{"compound": "Ta8W", "space_group": "I4/mmm", "method": "PET-MAD-S 1.6 (machine-learned potential)", "elastic constant C44 [GPa]": 53.34, "Poisson's ratio (Hill average)": 0.371, "longitudinal speed of sound in a polycrystal [km/s]": 3.428, "transverse speed of sound in a polycrystal [km/s]": 1.554, "elastic Debye temperature [K]": 199.7}
{"compound": "BaFeRhO6", "space_group": "P312, No. 149", "system": "P = 1.5 GPa", "method": "r2SCAN-L", "remark": "doubtful", "calculated band gap [eV]": 0.18}
{"compound": "Zn7Se6Te", "space_group": "R3m, No. 160", "method": "r2SCAN meta-GGA", "volume [Å³/atom]": 23.5}
{"compound": "UCr4C4", "space_group": "I4/m, No. 87", "method": "r2SCAN meta-GGA", "density of states within about 0.2 eV of the Fermi level [states/eV per atom]": 0.967, "shear modulus (Hill average) [GPa]": 121.7, "Young's modulus (Hill average) [GPa]": 312.0, "elastic constant C11 [GPa]": 416.8, "elastic constant C12 [GPa]": 176.0, "elastic constant C13 [GPa]": 151.0}
{"compound": "Ba2TlNbO6", "space_group": "Fm-3m, No. 225", "method": "mTASK", "mean electron effective mass [m_e]": 0.29}
{"compound": "LiBGeO4", "space_group": "I-4, No. 82", "method": "HSE06@PBE", "calculated smallest direct gap [eV]": 6.920}
{"compound": "Hf10PdPt", "space_group": "C2/m, No. 12", "system": "at the lattice parameters of Ti10PdPt", "method": "DFT (PBEsol)", "bulk modulus [GPa]": 272}
{"compound": "lead orthogermanate", "space_group": "I4/mmm, No. 139", "method": "MACE-MPA-0 (machine-learned potential)", "formation energy [eV/atom]": -1.41}
{"compound": "BaPb2Te3", "space_group": "P-3m1", "method": "DFT-LDA", "mean electron effective mass [m_e]": 0.17}
{"compound": "Tl2MnF6", "space_group": "P-3m1, No. 164", "method": "AM05", "net magnetic moment [μB/atom]": 0.33}
{"compound": "carbon diselenide", "space_group": "P4_2/mnm, No. 136", "method": "r2SCAN+D4", "volume [Å³/atom]": 31.1}
{"compound": "HfMnTe4", "space_group": "P-3m1, No. 164", "method": "r2SCAN+rVV10", "formation energy [eV/atom]": -0.68}